AsIn₅P₂Sb₂ (I4̄m2, #119) / HSEsol / calculated energy band gap: 0.3 eV
M'-type LuO₄Ta, +2% biaxial strain in the (100) plane / BEEF-vdW / calculated energy band gap: 4.3 eV
TaPtCoZn (F-43m) / HSE06 hybrid DFT (remark: not the ground state) / calculated energy band gap: 0.0 eV
AsSSc₃Se (Imm2, #44) / HSE06 hybrid DFT / calculated energy band gap: 0.0 eV
AlO₃Y (R3̄c, #167) / HSE06 hybrid DFT / calculated energy band gap: 6.8 eV
Au₂InSb (P4/mmm, #123) / HSE03 / calculated energy band gap: 0.0 eV
PdPtTi2 (Pm) / vdW-DF-cx / calculated energy band gap: 0.0 eV
Co₂Ni₃Pd₂ (Cm, #8) / OFR2 / calculated energy band gap: 0.0 eV
KCNTe (Pbcm) / r2SCAN+rVV10 / calculated energy band gap: 3.0 eV
Au₄Cu₃Ru (Pmmm, #47) / HISS / calculated energy band gap: 0.0 eV
BaCaSr₂Te₄ (P2/m, #10) / WC / calculated energy band gap: 1.7 eV
InLuSr₂Te₄ (Imma, #74), C2/m order with 46% unlike pairs / PBE0 / calculated energy band gap: 1.3 eV
NiAs-type MgTe / HSEsol / calculated energy band gap: 1.5 eV; vs lab value: MgTe (phase not stated): band gap = 3.49 eV
AlF₆K₃ (I4/m, #87) / GW (G0W0@HSE06) / calculated energy band gap: 11.2 eV
CaSeO3 (P21/c), -1.5% biaxial strain in the (010) plane / r2SCANh / calculated energy band gap: 5.6 eV
Ba₃OSc (Pm3̄m, #221) / HSE06 hybrid DFT / calculated energy band gap: 0.0 eV
Ag₄CaMg₂ (I4/mmm, #139) / PBEsol+D3 / calculated energy band gap: 0.0 eV
Al₅AuMoTa (Pmm2, #25) / r2SCAN meta-GGA / calculated energy band gap: 0.0 eV
Ga₂Se₂Te (I4₁md, #109), -0.75% biaxial strain in the (001) plane / GGA-PBEsol / calculated energy band gap: 1.5 eV
C₆H₄S₄ (P2₁/c, #14) / HSE06+D3(BJ) / calculated energy band gap: 2.2 eV
BaBiO₃ (Pm3̄m, #221), at 2 GPa / r2SCAN meta-GGA / calculated energy band gap: 0.0 eV
Al₂As₃Na₂ (P2₁/c, #14), +1.2% biaxial strain in the (010) plane / r2SCAN meta-GGA / calculated energy band gap: 1.5 eV
F₆HPd (C2/m, #12), -0.75% biaxial strain in the (001) plane / SG4 / calculated energy band gap: 0.0 eV
FePdS₂ (P6̄m2, #187), at 8 GPa / DFT-LDA / calculated energy band gap: 0.0 eV